Computed values

| formula | system | method | remark | result |
|---|---|---|---|---|
| hydroxyl-covered wurtzite-type ZnO(0001) bearing 5.6 bridge-bonded OH groups per square nanometer | F atom (in F5W; bonded to W; one of 4 alike) of the adsorbed product of the step O-H* + WF6 → O-WF5* + HF, coverage 0.92 per nm² | r2SCAN ΔSCF on r2SCAN+rVV10 geometries | not checked against measurements; the slab has an unscreened polarization field; the product may have lower forms | initial-state contribution to the F 1s core-level shift relative to F bonded to W in gas-phase WF₆ -4.81 eV |
| hydroxyl-covered (0001) face of alpha-Al₂O₃ bearing 15.3 bridged OH groups per square nanometre | F atom (in F5Mo; bonded to Mo) of the adsorbed product of the step O-H* + MoF6 → O-MoF5* + HF, coverage 0.73 per nm² | r2SCAN ΔSCF on r2SCAN+rVV10 geometries | not checked against measurements; the product may have lower forms | initial-state contribution to the F 1s core-level shift relative to F bonded to Mo in gas-phase MoF₆ -3.25 eV |
| Ru(0001), with a quarter layer of O in hcp hollows (2×2) | F atom (bonded to C; one of 3 alike) of intact adsorbed CF3COOH, coverage 0.99 per nm² | r2SCAN ΔSCF on r2SCAN+rVV10 geometries | not checked against measurements | F 1s CLS in the initial-state approximation, relative to F bonded to C in gas-phase CF₃COOH, after addition of the adsorbate-free slab's work function 0.26 eV |
| amorphous InGaZnO4 with 6.9 OH per nm² | F atom (in ClF; bonded to Cl; accepting an H bond from O) of reacted ClF3 (split into ClF2O (with O from the slab, on In) and F (on In)), coverage 0.86 per nm² | r2SCAN ΔSCF on r2SCAN+rVV10 geometries | not checked against measurements; one small patch, and a learned potential made the glass; the surface is metastable, as it has a lower form; other products may be lower | initial-state part of the F 1s shift (relative to F bonded to Cl in gaseous ClF3, the mean over its unlike such atoms) -1.82 eV |